Calculated properties

Zn2FeScO5 [Pbam] by r2SCAN+U → energy of formation -2.31 eV/atom
Cr$_{2}$UO$_{6}$ [No. 136], couplings: orders-hse06, transition: Curie, tesla: 5 by classical Monte Carlo in a field (on HSE06's couplings and r2SCAN+U's moments) → peak entropy change in 5 T 14.4 J/(kg K), peak entropy change in 5 T per volume 102 mJ/(cm³ K)
Ag4WO5 [P4212] by r2SCAN → volume 15.0 Å³/atom
SrLa5Ni2N6 [P4/nmm] by r2SCAN → energy of formation -1.22 eV/atom
Zr(CO$_{3}$)$_{2}$ [No. 205] by r2SCAN+rVV10 → volume 13.7 Å³/atom
Ag$_{3}$PtSbTe$_{4}$ [No. 61] by r2SCAN+rVV10 → energy of formation -0.14 eV/atom
Ti$_{5}$Co$_{2}$ZnC$_{5}$ [No. 123] by PBEsol (remark: the magnetic order is undecided) → largest atomic moment 0.93 μB, magnetisation 0.17 T, size of the spin polarisation at Fermi level 46 %, lead of parallel spins over the best other order 0.0 meV per magnetic atom
AuVSe$_{3}$ [No. 164] by r2SCAN+rVV10 → density 7.63 g/cm³, energy above competing phases 149 meV/atom, cohesive energy 3.77 eV/atom, states at Fermi level 0.46 per eV per atom
La$_{2}$Nb$_{2}$O$_{7}$ [No. 227], u: 2.7, j: 0.48, double counting: following, bands: r2scan, kelvin: 600 by r2SCAN+DMFT at 600 K with U = 2.7 eV and J = 0.48 eV → magnetic ions' share of the states at the poorer edge of the gap by DMFT, taken as 0 if there is no gap or a wide band sets it 0.00 %
ScHfTi$_{2}$CoPd$_{11}$ [No. 38] by r2SCAN → shear modulus 77 GPa, Young's modulus 203 GPa
TiMoCo2Ge2 [P-42c], (113) surface, no spin by r2SCAN+rVV10 (remark: may be polar) → surface energy 2.85 J/m2
KZr$_{3}$F$_{13}$ [No. 166] by HSE06 → calculated band gap 7.78 eV
InZrN [No. 156], treated as non-magnetic by r2SCAN → energy of formation -1.27 eV/atom
Ga$_{3}$WN$_{5}$ [No. 36] by r2SCAN → density 6.01 g/cm³, energy above competing phases 141 meV/atom, cohesive energy 4.94 eV/atom
Ni3MoO6 [R-3] by r2SCAN+U → volume 10.7 Å³/atom
WS$_{4}$ [No. 4] by r2SCAN+rVV10 → calculated band gap 1.87 eV
Ba$_{2}$CaRuSb$_{3}$ [No. 47] by r2SCAN → density 6.08 g/cm³, energy above competing phases 253 meV/atom, cohesive energy 3.65 eV/atom, states at Fermi level 0.57 per eV per atom
PdTe [No. 160] by r2SCAN → bulk modulus 89 GPa
Ni$_{2}$SnO$_{4}$ [No. 227] by r2SCAN+U → shear modulus 60 GPa, Young's modulus 162 GPa
PdRu$_{2}$O$_{5}$ [No. 31] by r2SCAN → volume 10.9 Å³/atom
BaAl2ZrO6 [C2/c] by r2SCAN → volume 13.5 Å³/atom
PtGa$_{2}$ [No. 142] by PBEsol → bulk modulus 132 GPa
Cu$_{3}$WSe$_{5}$ [No. 147] by r2SCAN+rVV10 → density 7.16 g/cm³, energy above competing phases 55 meV/atom, cohesive energy 4.09 eV/atom, states at Fermi level 0.21 per eV per atom
SrMnGa$_{2}$O$_{6}$ [No. 15] by r2SCAN+U → calculated least direct gap 1.98 eV